We ran r2SCAN+rVV10 on vacancy-ordered double perovskite TcCs₂Cl₆ in Fm3̄m and found that its Cs phonon band center is 60 cm⁻¹, its Tc phonon band center is 192 cm⁻¹ and its Cl phonon band center is 175 cm⁻¹.